We ran ωB97X-D3(BJ) on the gas-phase abstraction WH2Cp2 + F → WHCp2 + HF and found that its activation entropy at 298 K and 1 bar (from separated reactants, doublet path) is -114.1 J/(mol K) and its zero-point contribution to the activation enthalpy (from separated reactants, doublet path) is -0.8 kJ/mol.
When the vapor-phase conversion of IrH(PF3)4 and CH3 into Ir(PF3)4 and CH4 by an abstraction mechanism is calculated with ωB97X-D3(BJ), the activation entropy at 298 K and 1 bar (from separated reactants, doublet path) is -135.0 J/(mol K) and the zero-point contribution to the activation enthalpy (from separated reactants, doublet path) is 3.4 kJ/mol.
We ran ωB97X-D3(BJ) on the gas-phase formation of W(CH3)5I and CH4 from W(CH3)6 and HI by protonolysis and found that its activation entropy at 298 K and 1 bar (from separated reactants, singlet path) is -170.4 J/(mol K) and its zero-point contribution to the activation enthalpy (from separated reactants, singlet path) is 10.8 kJ/mol.
When the gas-phase abstraction Sc(Me-amd)3 + CH3 → Sc(CH3NC(CH2)NCH3)(Me-amd)2 + CH4 (Me-amd: N,N'-dimethylacetamidinate) is calculated with ωB97X-D3(BJ), the activation entropy at 298 K and 1 bar (from separated reactants, doublet path) is -146.4 J/(mol K) and the zero-point contribution to the activation enthalpy (from separated reactants, doublet path) is -0.8 kJ/mol.
We ran ωB97X-D3(BJ) on the gas-phase formation of GeClI3 and HCl from GeCl2I2 and HI by protonolysis and found that its activation entropy at 298 K and 1 bar (from separated reactants, singlet path) is -151.1 J/(mol K) and its zero-point contribution to the activation enthalpy (from separated reactants, singlet path) is -1.3 kJ/mol.
We ran ωB97X-D3(BJ) on the gas-phase reaction MoH2Cp2 + SiH(NH2)3 → MoH3Cp + Si(NH2)3(cyclo[CHCHCHCHCH]) (second reactant: a molecular model of a hydride on nitride; surface modeled: silicon nitride) (remark: another of the model's groups binds in the highest saddle, which may lie too low) and found that its activation entropy at 298 K and 1 bar (from separated reactants, triplet path) is -156.6 J/(mol K) and its zero-point contribution to the activation enthalpy (from separated reactants, triplet path) is -5.5 kJ/mol.
We ran ωB97X-D3(BJ) on the gas-phase formation of Mo(NH2NH)I3 and HI from MoI4 and N2H4 by protonolysis and found that its activation entropy at 298 K and 1 bar (from separated reactants, triplet path) is -155.0 J/(mol K) and its zero-point contribution to the activation enthalpy (from separated reactants, triplet path) is -10.3 kJ/mol.
When the gas-phase reaction AlMe2(NiPr2) → AlMe2(NHiPr) + propene is calculated with PBE0-D3(BJ) (remark: not checked against measurements), the activation entropy at 298 K and 1 bar (one step) is 5 J/(mol K).
We ran ωB97X-D3(BJ) on the abstraction Ti(CH3)Cl3(g) + O(g) → Ti(CH2)Cl3(g) + OH(g) and found that its activation entropy at 298 K and 1 bar (from separated reactants, triplet path) is -107.5 J/(mol K) and its zero-point contribution to the activation enthalpy (from separated reactants, triplet path) is -15.9 kJ/mol.
We ran PBE0-D3(BJ) on the gas-phase reaction TaCl4(NMe2) → TaHCl4 + MeN=CH2 (remark: not checked against measurements; the saddle lies below the separated products) and found that its activation entropy at 298 K and 1 bar (one step) is -6 J/(mol K).
When the gas-phase addition MoO2Br2 + SiCl(CH3)3 → MoO(Si(CH3)3(O))Br2Cl is calculated with ωB97X-D3(BJ), the activation entropy at 298 K and 1 bar (from separated reactants, singlet path) is -179.8 J/(mol K) and the zero-point contribution to the activation enthalpy (from separated reactants, singlet path) is 2.8 kJ/mol.
When the gas-phase formation of HfH3(CH3O) and CH3OH from HfH2(CH3O)2 and H2 by protonolysis is calculated with ωB97X-D3(BJ), the activation entropy at 298 K and 1 bar (from separated reactants, singlet path) is -129.2 J/(mol K) and the zero-point contribution to the activation enthalpy (from separated reactants, singlet path) is 11.7 kJ/mol.
When the gas-phase protolysis MnCp2 + CH3SH → Mn(CH3S)Cp + CpH is calculated with ωB97X-D3(BJ) (remark: a ground state's spin is unsure), the activation entropy at 298 K and 1 bar (from separated reactants, sextet path) is -159.7 J/(mol K) and the zero-point contribution to the activation enthalpy (from separated reactants, sextet path) is -4.9 kJ/mol.
When the gas-phase oxidative addition Rh(C2H4)2(acac) + CH4 → RhH(C2H4)2(acac)(CH3) (acac: acetylacetonate) is calculated with ωB97X-D3(BJ), the activation entropy at 298 K and 1 bar (from separated reactants, singlet path) is -129.9 J/(mol K) and the zero-point contribution to the activation enthalpy (from separated reactants, singlet path) is -1.7 kJ/mol.
When the gas-phase formation of BClI2 and HCl from BCl2I and HI by protonolysis is calculated with ωB97X-D3(BJ), the activation entropy at 298 K and 1 bar (from separated reactants, singlet path) is -138.5 J/(mol K) and the zero-point contribution to the activation enthalpy (from separated reactants, singlet path) is -3.6 kJ/mol.
When the gas-phase abstraction Ru(dmbd)(CO)3 + O → Ru(CH3C(CH2)C(CH2)CH2)(CO)3 + OH (dmbd: 2,3-dimethylbutadiene) is calculated with ωB97X-D3(BJ), the activation entropy at 298 K and 1 bar (from separated reactants, triplet path) is -120.6 J/(mol K) and the zero-point contribution to the activation enthalpy (from separated reactants, triplet path) is -14.7 kJ/mol.
We ran ωB97X-D3(BJ) on the gas-phase protolysis Co(EtCp)2 + HCOOH → Co(EtCp)(HCOO) + EtCpH (EtCpH: 1-ethylcyclopentadiene) and found that its activation entropy at 298 K and 1 bar (from separated reactants, doublet path) is -159.0 J/(mol K) and its zero-point contribution to the activation enthalpy (from separated reactants, doublet path) is -10.1 kJ/mol.
When the metathesis reaction Ni(CH2CHCH2)2 + SiCl(CH3)3 → Ni(CH2CHCH2)Cl + Si(CH2CHCH2)(CH3)3 in the gas phase is calculated with ωB97X-D3(BJ), the activation entropy at 298 K and 1 bar (from separated reactants, singlet path) is -172.0 J/(mol K) and the zero-point contribution to the activation enthalpy (from separated reactants, singlet path) is 4.2 kJ/mol.
When the gas-phase ligand exchange Ni(CH2CHCH2)Cp + SiH2I2 → NiCpI + SiH2ICH2CHCH2 is calculated with ωB97X-D3(BJ), the activation entropy at 298 K and 1 bar (from separated reactants, triplet path) is -159.7 J/(mol K) and the zero-point contribution to the activation enthalpy (from separated reactants, triplet path) is -0.9 kJ/mol.
When the gas-phase reaction GaH2Me → GaH + CH4 is calculated with PBE0-D3(BJ) (remark: not checked against measurements), the activation entropy at 298 K and 1 bar (one step) is 3 J/(mol K).
When the gas-phase protolysis Ta(NH2)3Cl2 + NH3 → Ta(NH2)4Cl + HCl is calculated with ωB97X-D3(BJ), the activation entropy at 298 K and 1 bar (from separated reactants, singlet path) is -147.0 J/(mol K) and the zero-point contribution to the activation enthalpy (from separated reactants, singlet path) is -2.6 kJ/mol.
When the gas-phase formation of SiH2F2 and HF from SiHF3 and H2 by protonolysis is calculated with ωB97X-D3(BJ), the activation entropy at 298 K and 1 bar (from separated reactants, singlet path) is -103.8 J/(mol K) and the zero-point contribution to the activation enthalpy (from separated reactants, singlet path) is 11.8 kJ/mol.
When the gas-phase protolysis Ta(OH)2F3 + H2O → Ta(OH)3F2 + HF is calculated with ωB97X-D3(BJ), the activation entropy at 298 K and 1 bar (from separated reactants, singlet path) is -137.5 J/(mol K) and the zero-point contribution to the activation enthalpy (from separated reactants, singlet path) is 3.6 kJ/mol.
We ran PBE0-D3(BJ) on the gas-phase reaction Al(CH3)Cl2 → AlCl + CH3Cl (remark: the same calculation in ωB97M-V missed its lab check on main-group barriers) and found that its activation entropy at 298 K and 1 bar (one step) is 7 J/(mol K).